crystal  space group  case  method  remark  result
ordered Ga2.5Al1.5N3As  P3m1, #156  neutral As-on-Ga antisite (AsGa) (site 5 of 5), supercell of 48 atoms  r²SCAN+SOC  -  near-Fermi-level density of states (DOS, window half-width ≈ 0.4 eV) 0.077 states/eV per atom
Pd3Te2  Cmcm  Cd substituting for Pd (9-fold site), 5.56% Cd  GGA-PBEsol  -  near-Fermi-level density of states (DOS, window half-width ≈ 0.4 eV) 0.505 states/eV per atom
Rh2Pt3  I4/mmm, #139  -  r²SCAN  -  near-Fermi-level density of states (DOS, window half-width ≈ 0.4 eV) 1.530 states/eV per atom
AgCu2SnSe4  I-42m, #121  -  HSE  -  near-Fermi-level density of states (DOS, window half-width ≈ 0.4 eV) 0.449 states/eV per atom
Nb2Mo2O9N  P1  close pair  MS-B86bl  -  near-Fermi-level density of states (DOS, window half-width ≈ 0.4 eV) 0.195 states/eV per atom
SrMgCu10  Pmmm, #47  -  MS-PBEl  -  near-Fermi-level density of states (DOS, window half-width ≈ 0.4 eV) 0.328 states/eV per atom
Y3ZrIr8  Cm, #8  neutral vacant Ir site (VIr) (site 2 of 4), supercell of 36 atoms  LDA  doubtful: the average over energy may be far from the value at the Fermi level itself, and can even change the other way  near-Fermi-level density of states (DOS, window half-width ≈ 0.4 eV) 0.750 states/eV per atom
La2AgAl7  P-4m2, #115  Zn substitutional on Al (ZnAl) (site 2 of 5), substitution level 1/28  HSE  -  near-Fermi-level density of states (DOS, window half-width ≈ 0.4 eV) 0.250 states/eV per atom
Ru2B3  P63/mmc, #194  -  r²SCAN  doubtful: the k-mesh, or the interpolation on it, may be too coarse  near-Fermi-level density of states (DOS, window half-width ≈ 0.4 eV) 0.200 states/eV per atom
Pt4NiCuAl9  Cm, #8  neutral vacant Pt site (VPt) (site 1 of 4), supercell of 45 atoms  HSEsol  -  near-Fermi-level density of states (DOS, window half-width ≈ 0.4 eV) 0.349 states/eV per atom
SrPtIn  P31m  Cd substituting for In, 1 in 9  HSE12  -  near-Fermi-level density of states (DOS, window half-width ≈ 0.4 eV) 0.387 states/eV per atom
211 MAX phase Cr2AlC  -  Ir substitutional on Al (IrAl), substitution level 1/8  optB88-vdW  -  near-Fermi-level density of states (DOS, window half-width ≈ 0.4 eV) 0.945 states/eV per atom; spin polarization P close to the Fermi level 0.01 %; total spin moment per cell 0.285 Bohr magnetons; largest atomic spin magnetic moment 0.055 Bohr magnetons
BaPtN  P42/mmc, #131  -  GAM  -  near-Fermi-level density of states (DOS, window half-width ≈ 0.4 eV) 0.351 states/eV per atom
6H-BaFeO3  P63/mmc  Y substituting for Ba (site 2 of 2), 1 in 6  GGA-PBEsol  -  near-Fermi-level density of states (DOS, window half-width ≈ 0.4 eV) 0.332 states/eV per atom; spin polarization P close to the Fermi level -65.49 %; total spin moment per cell 19 Bohr magnetons; largest atomic spin magnetic moment 3.397 Bohr magnetons
IrPdGe2  Pmn21, #31  -  LAK  -  near-Fermi-level density of states (DOS, window half-width ≈ 0.4 eV) 0.193 states/eV per atom
Ca2LaIn9  P4/mmm, #123  -  r²SCAN  -  near-Fermi-level density of states (DOS, window half-width ≈ 0.4 eV) 0.471 states/eV per atom
Sn3WSe8  P-3m1, #164  -  LDA+SOC  -  near-Fermi-level density of states (DOS, window half-width ≈ 0.4 eV) 0.490 states/eV per atom
Ti2Nb2GaC3  P63/mmc, #194  Mn substitutional on Ti (MnTi), Mn doping level: 25%  LDA  -  near-Fermi-level density of states (DOS, window half-width ≈ 0.4 eV) 0.445 states/eV per atom; spin polarization P close to the Fermi level -7.14 %; total spin moment per cell 1.254 Bohr magnetons; largest atomic spin magnetic moment 1.408 Bohr magnetons
A15 Nb3Pt  -  -  rMS-RPBEl  -  near-Fermi-level density of states (DOS, window half-width ≈ 0.4 eV) 1.086 states/eV per atom
Pd2Ge  P31m  In substituting for Ge (site 1 of 2), 1 in 9  r²SCAN+SOC  -  near-Fermi-level density of states (DOS, window half-width ≈ 0.4 eV) 0.266 states/eV per atom
LaAg5  F-43m, #216  -  HISS  -  near-Fermi-level density of states (DOS, window half-width ≈ 0.4 eV) 0.421 states/eV per atom
TaCu3Zn2  P4/mmm, #123  neutral vacant Zn site (VZn), supercell of 24 atoms  GGA-PBEsol  -  near-Fermi-level density of states (DOS, window half-width ≈ 0.4 eV) 0.474 states/eV per atom
Pu3Al  P4mm, #99  -  rVV10  -  near-Fermi-level density of states (DOS, window half-width ≈ 0.4 eV) 2.339 states/eV per atom; largest atomic spin magnetic moment 3.645 Bohr magnetons
Nb6CN5  P-6m2, #187  Bi substitutional on Nb (BiNb) (site 1 of 3), substitution level 1/24  r²SCAN+SOC  -  near-Fermi-level density of states (DOS, window half-width ≈ 0.4 eV) 0.274 states/eV per atom